crystal & space group & system & method & energy ħω of the lower of the two P modes transverse to the diffusion path (frozen lattice) [meV] & ħω of P (stiffer of two modes perpendicular to the path, fixed host) [meV] \\
\hline
Al$_{3}$Sc & No. 221 & phosphorus diffusing interstitially, at the highest-energy saddle point for 3D diffusion, P coordinated by 3 Al and 2 Sc & r2SCAN & 39 & 60 \\
Mo & No. 229 & phosphorus diffusing interstitially, highest saddle point along the three-dimensional migration path, P with 6 Mo in its first coordination shell & r2SCAN & 57 & 66 \\